SiH₂F₂/C54-TiSi₂(111) (Si-terminated) / detailed balance with unit sticking on optB88-vdW//rev-vdW-DF2 (remark: the same calculation in rev-vdW-DF2 missed its lab check on binding energies; some starts fell apart, so it may be short-lived) / log10 k_des (s⁻¹) at 200 °C 12.7 / log10 k_des (s⁻¹) at 300 °C 13.2 / log10 k_des (s⁻¹) at 400 °C 13.5
hydroxylated monoclinic HfO2(-111), with 2.3 terminal OH and 2.3 bridging OH per nm², band of the torsion of OH bonded to Hf (mixed with the motion of the slab's own bonds; one mode per cell) at the reacting site before the step O-H* + MoO2Cl2 → O-MoO2Cl* + HCl, 1.3 nm² cell / r2SCAN+rVV10 (remark: not checked against measurements; less sure, as it couples to atoms that were held) / IR intensity per cell with the field normal to the surface 21 km/mol
gaseous CHF2CHF2, name: 1,1,2,2-tetrafluoroethane / ωB97M-V//ωB97X-D3(BJ) / adiabatic ionization energy 11.41 eV
gaseous TiF4, name: titanium tetrafluoride / CCSD(T)//ωB97X-D3(BJ) (remark: not checked against measurements) / adiabatic ionization energy 14.47 eV / vertical EA 0.62 eV / adiabatic electron affinity 1.65 eV
amorphous InGaZnO₄ cooled from the melt at 270 K/ps, O atom (bonded to 3 In and 1 Ga at 1.88 to 2.32 Å), melt-quench model no. 8, without defects / r2SCAN (remark: such values missed their lab check; a learned potential made the glass; the sign means little, as η is near 1) / ¹⁷O C_Q -1.97 MHz / ηQ 0.96
wurtzite-phase AlN, (0001) film, -3% epitaxial strain / r2SCAN+rVV10 / cell volume per cation 19.82 Å^3 / c/a ratio 1.677 / average internal cell parameter u, in units of c 0.3735 / mean of the two in-plane normal stresses (positive in tension) -16.6 GPa
an N dangling bond (backed by three Ga) near the interface of SiO2 on GaN(1-100), 0.8 Å into the GaN from interface 1, total charge 0, reaction: N• + H2 → N-H + H / HSE06 + transition-state theory with a kT/h prefactor (remark: one path at one site in one model; the products have a lower arrangement; not checked against measurements) / log10 kr (s⁻¹, ZPE-corrected, T = 125 °C) 6.8 / log10 kr (s⁻¹, ZPE-corrected, T = 400 °C) 9.5
Cp adsorbed on Si-terminated TaSi2(10-12) / rev-vdW-DF2 (remark: this method missed its lab check) / formation energy with CH₄(g) and H₂(g) as reference states 5.19 eV
Ni(CH₂CHCH₂)(CH₂CHCH) on Al/Ni-terminated NiAl(110) / r2SCAN+rVV10//rev-vdW-DF2 (remark: the same calculation in rev-vdW-DF2 missed its lab check) / reaction energy of formation from solid nickel, gaseous CH₄ and gaseous H₂ 6.73 eV
gas-phase reaction Pb(NMe2)4 → PbH(NMe2)3 + MeN=CH2 / transition-state theory on r2SCAN-D4//PBE0-D3(BJ) (remark: not checked against measurements; the program warned about an electronic state) / log10 of the high-pressure-limit unimolecular rate constant k∞ in s⁻¹ at 200 °C 4.5 / log10 of the high-pressure-limit unimolecular rate constant k∞ in s⁻¹ at 300 °C 6.4 / log10 of the high-pressure-limit unimolecular rate constant k∞ in s⁻¹ at 400 °C 7.7
amorphous hydrogenated silicon carbonitride (a-SiCN:H) containing 21 at.% hydrogen (Si₄₆N₃₂C₂₆H₂₈ model), one He atom, at the bottleneck window of one cell, a ring made up of 9 Si, 4 C and 5 N, centered 1.49 Å from the nearest atom of the guest-free glass, shortest contact r(He···H) = 1.72 Å / rev-vdW-DF2 on r2SCAN+rVV10 geometries (remark: not checked against measurements; the glass is a bond-switching model) / ETS − E_gas for permeation (TS: highest point of the easiest path through the glass, gas: free-gas reference state) 0.69 eV / overall diffusion barrier along the optimal minimum-energy path (MEP) through the glass, referenced to the lowest-energy site 0.70 eV
wurtzite-phase ZnO(0001) layer between two gold (111) contacts held at the same potential, 8-cation-layer film, fcc Au electrodes strained to the film's lattice, monodomain, sharp interfaces / r2SCAN+rVV10 (remark: the same calculation in HSE06 missed its lab check; an electrode reconstructed; carriers spilled into the film in r2SCAN+rVV10, so barriers and fields reflect a pinned band edge, not the interface) / φBn at the interface where P points from the electrode into the film 0.56 eV / EC − EF at the interface that the polarisation points towards -0.03 eV / Schottky barrier for holes ΦBp (P away from the contact) 0.64 eV / Φp (P pointing toward the interface) 1.23 eV
gaseous YCl3(OH2), name: aquatrichloroyttrium / CCSD(T)//ωB97X-D3(BJ) (remark: not checked against measurements) / first vertical ionization energy 11.20 eV / adiabatic ionization energy 10.14 eV / vertical EA 0.53 eV / adiabatic electron affinity 0.81 eV / anion VDE 1.46 eV
Re_Mo in free-standing monolayer Janus 2H-MoSSe / HSE06 (remark: a hybrid suits the metal reservoir poorly; not checked against measurements) / defect formation energy in the neutral charge state, with chemical potentials set by hcp Re and bcc Mo 1.82 eV
a-InZnO (In:Zn = 2:1), O atom (bonded to 3 In and 2 Zn; 3.85 Å from the defect) at interstitial H (charge +1; as a hydroxyl; nearest metals Zn at 2.3 Å, In at 2.6 Å, In at 2.7 Å, In at 2.8 Å and In at 2.8 Å) / r2SCAN (remark: not checked against measurements; a learned potential made the glass; without the cell's charged background, about 0.2 eV higher per unit of positive charge; with the core hole its sign may differ) / initial-state O 1s core-level binding energy shift relative to the O average in the defect-free film -0.19 eV / O 1s binding energy shift without final-state effects, relative to the same atom in the absence of the defect 0.06 eV
GaAs (F-43m) with Si on 6.25% of the Ga sites (1.4×10²¹ cm⁻³), periodic array of neutral dopants, at the undoped r2SCAN lattice, no spin-orbit coupling / TASK on r2SCAN geometries (remark: not checked against measurements; the sampled k-points may miss some valleys) / penetration of the Fermi level into the conduction band 0.779 eV
surface dissociation step Ti(NH)Cl* + * → TiNCl* + H* on N/Ti-terminated TiN(100) / harmonic transition-state theory on r2SCAN+rVV10//rev-vdW-DF2 (remark: the same calculation in rev-vdW-DF2 missed its lab check on barriers; the barrier may be too low, as DFT didn't follow the whole path) / log10(kf/s⁻¹) at 200 °C 3.5 / log10(kf/s⁻¹) at 300 °C 5.0 / log10(kf/s⁻¹) at 400 °C 6.1 / log10 of the reverse rate coefficient in s⁻¹ per surface site at 300 °C, for unit coverages of the reacting species 10.9
gas-phase ion-pair formation e⁻ + SeMe(SH) → SeMe⁺ + SH⁻ + e⁻ / PBE0-D3(BJ)//ωB97X-D3(BJ) (remark: not checked against measurements) / minimum energy thermochemically required for the reaction at 0 K 9.05 eV
4H-silicon carbide, carbon–carbon defect pair (C(Si)–Cᵢ), 4H polytype, charge +2, Cs symmetry, local vibrational mode: the 3rd highest of 5 / r2SCAN / kinetic energy distribution (KED) fraction for one of the two C atoms in the defect 0.56 / proportion of the vibrational mode's kinetic energy localised on the carbon neighbour with the greater share among the 2 at 1.47 Å from the defect's carbon 0.21 / mode localisation by kinetic energy fraction on the more weakly participating of 2 C neighbours 1.47 Å from the defect's C 0.19 / tilt of the oscillation direction away from the c-axis for one of the two C atoms of the defect complex 35 degrees
alpha-germanium, hydrogen at a substitutional site / HSE06 (remark: an unsure finite-size correction; a charge may not be stable; spin-orbit coupling matters here, and is left out; may be too deep; this method missed its lab check) / (2-/3-) defect level above the top of the valence band 0.58 eV / (2-/3-) defect level below the bottom of the conduction band 0.18 eV
amorphous Ta2O5 with 4.7 OH per nm², reaction O-H* + HfCp(NMe2)3 → O-Hf(C5H5)(NMe2)2* + HNMe2 (HfCp(NMe2)3 = (cyclopentadienyl)tris(dimethylamido)hafnium), 1.27 nm² cell / r2SCAN+rVV10 (remark: one patch of a glass that a learned potential made; the slab has a lower form) / length of the new Hf-O bond in the product 2.02 Å
Mn–Ir pair (neutral atoms, isolated), lowest electronic state found, interaction energy divided by the bare nuclear Coulomb repulsion / scalar-relativistic r2SCAN (remark: not checked against measurements) / screening function Φ(R = 0.3 Å) 0.114 / screening function Φ(R = 0.35 Å) 0.0886 / screening function Φ(R = 0.4 Å) 0.0686 / screening function Φ(R = 0.45 Å) 0.0539 / screening function Φ(R = 0.5 Å) 0.0431 / screening function Φ(R = 0.6 Å) 0.0280
clean Cu(111), reaction Hf(OtBu)4 → Hf(OtBu)3* + OtBu* (Hf(OtBu)4 = tetrakis(tert-butoxo)hafnium), 1.48 nm² supercell, gas pressure 10 Pa / transition-state theory on optB88-vdW//r2SCAN+rVV10 (remark: r2SCAN+rVV10 missed its lab check on sticking probabilities; crowded by its periodic images; the product can fall back, so it assumes a further step that takes 1 s) / log10(net TOF / s⁻¹) at 150 °C, without competing reactions 3.6 / log10(net TOF / s⁻¹) at 250 °C, without competing reactions 0.0 / log10(net TOF / s⁻¹) at 350 °C, without competing reactions -2.5 / log10(net TOF / s⁻¹) at 450 °C, without competing reactions -4.3
the reaction cyclo[C(CC)CHCH(O)CHCH]* → CHCHCH(O)CHCCC* on Ru(10-11) / RPBE//rev-vdW-DF2 (remark: not checked against measurements) / ΔE of reaction with adsorbates at infinite separation 0.43 eV
methylated a-SiO₂ (SiOCH model) with 2.8 Si-CH₃ and 1.4 OH per nm², tricarbonyl(trimethylenemethane)ruthenium adsorbed on a full inhibitor layer of (dimethylamino)trimethylsilane (bound by SiMe3(NMe2) + H* → SiC3H9* + C2H7N; 0.7 per nm²), 1.45 nm² supercell / transition-state theory on ωB97M-V//r2SCAN+rVV10 (remark: not checked against measurements; one patch of a glass that a learned potential made; the slab may have a lower form; with estimated vibrations) / log10 of the first-order rate constant for molecular desorption in s⁻¹ at 150 °C 12.0
amorphous phase of In-Ga-Zn-O with 1:3:2 cation stoichiometry, 9 non-hydroxyl O atoms (those within 4 Å of the defect) at interstitial H (charge +1; as a hydroxyl; nearest metals Zn at 2.4 Å, Ga at 2.4 Å, In at 2.7 Å, Zn at 3.1 Å and In at 3.1 Å) / r2SCAN (remark: not checked against measurements; a learned potential made the glass; without the cell's charged background, about 0.2 eV higher per unit of positive charge) / average initial-state O 1s BE shift vs. the same atoms in the defect-free cell 0.22 eV
gas-phase dissociation SnMe2(OH)⁻ → SnMe2⁻ + OH / ωB97M-V//ωB97X-D3(BJ) (remark: not checked against measurements) / reaction energy for dissociation at 0 K 3.97 eV
oxygen vacancy in amorphous mixed In–Zn oxide, metal ratio In:Zn = 5:1, mean over 9 sites with 4 In around the O site, Fermi level at the conduction band minimum, against ½O2 / HSE06 (remark: a learned potential made the glass; not checked against measurements) / energy of formation for charge state +2 1.84 eV
gas-phase dissociative ionization e⁻ + Ir(OMe)3 → Ir(OMe)2 + OCH3⁺ (rearranged) + 2 e⁻ / ωB97M-V//ωB97X-D3(BJ) (remark: not checked against measurements; a ground state's spin is unsure) / minimum energy thermochemically required for the reaction at 0 K 9.85 eV
the gas-phase dissociative electron attachment e⁻ + SiH2(NHtBu) → SiH2 + NHtBu⁻ / r2SCAN-D4//ωB97X-D3(BJ) (remark: not checked against measurements) / minimum energy thermochemically required for the reaction at 0 K 2.74 eV
gaseous WF5(OtBu), name: (tert-butoxo)pentafluorotungsten / ωB97X-D3(BJ) / Hirshfeld charge q(W) 0.92 e / q_Hirshfeld per F atom -0.20 e / t-butoxide ligand charge (Hirshfeld) 0.08 e
sublimation Cu3(C5HF6N2)3(s) → Cu3(C5HF6N2)3(g) (C5HF6N2 has SMILES FC(F)(F)c1cc(C(F)(F)F)[n-]n1), molecular crystal, space group P1̄, Z = 2 in the primitive cell / rev-vdW-DF2 (remark: this method missed its lab check on differences between like compounds; this functional's sublimation energies depend on the pseudopotentials) / static energy of sublimation ΔE_sub, phonons and molecular vibrations excluded 153.6 kJ/mol / enthalpy of sublimation at 298 K 148.7 kJ/mol / intermolecular cohesive energy (molecules fixed in their crystal conformation) 159.2 kJ/mol / single-molecule energy change on optimisation in vacuo from the solid-state geometry -5.6 kJ/mol